{"compound": "pristine (100) surface of TiN", "system": "reaction [C4H9S]* + ZnEt2 → Et* + [C4H9S]ZnEt (ZnEt2 = diethylzinc) at a full inhibitor layer of butanethiol (bound by BuSH → C4H9S* + ½ H2; 5.6 per nm²), 1.78 nm² slab cell, gas phase at 10 Pa", "method": "transition-state theory on optB88-vdW//r²SCAN+rVV10", "remark": "not checked against measurements; from a constrained structure, not a true saddle; in the adsorbed product the ligand only bridges to the surface; the products lie above the transition state; the reference layer relaxed to a lower form; the top may be a constrained point on the way into the layer; with estimated vibrations", "log10 of the reverse rate constant in s⁻¹ (250 °C)": 11.1}
{"compound": "clean ruthenium (0001) surface", "system": "reaction RuO4 → RuO3* + O* at a full inhibitor layer of octylphosphonic acid (bound by OctPO3H2 → PC8H18O3* + ½ H2; 5.7 per nm²), less one molecule per cell,, 1.57 nm² slab cell, gas phase at 10 Pa", "method": "transition-state theory on rev-vdW-DF2//r²SCAN+rVV10", "remark": "not checked against measurements; a structure isn't fully relaxed; from a constrained structure, not a true saddle; other bonds change too; the reference layer relaxed to a lower form; the top may be a constrained point on the way into the layer; with estimated vibrations", "log10 of the reverse rate constant in s⁻¹ (250 °C)": -1.9, "log10 of the reaction probability per collision (250 °C)": 0.0}
{"compound": "clean tungsten (110) surface", "system": "reaction C4H9S* + NH3 → BuSH + NH2* at a full inhibitor layer of butanethiol (bound by BuSH → C4H9S* + ½ H2; 6.1 per nm²), 1.48 nm² slab cell, gas phase at 10 Pa", "method": "transition-state theory on r²SCAN+rVV10", "remark": "this method missed its lab check on layers' densities and losses", "log10 of the reverse rate constant in s⁻¹ (250 °C)": 7.2, "Arrhenius activation energy of desorption of the gaseous product (250 °C) [eV]": 1.11, "log10 of the prefactor of desorption of the gaseous product in s⁻¹ (250 °C)": 18.5, "log10 of the rate constant of desorption of the gaseous product in s⁻¹ (250 °C)": 7.8, "log10 of the reaction probability per collision (250 °C)": -14.9}
{"compound": "clean molybdenum (110) surface", "system": "reaction MoO2Cl2 → MoO2Cl* + Cl* at a full inhibitor layer of iodoethane (bound by EtI → C2H5* + I*; 2.6 per nm²), 1.54 nm² slab cell, gas phase at 10 Pa", "method": "transition-state theory on r²SCAN+rVV10", "remark": "not checked against measurements; a higher saddle may lie on the way; from a constrained structure, not a true saddle; the inhibitors move aside, over an unknown barrier; with estimated vibrations", "log10 of the reverse rate constant in s⁻¹ (400 °C)": 8.5, "log10 of the reaction probability per collision (400 °C)": 0.0}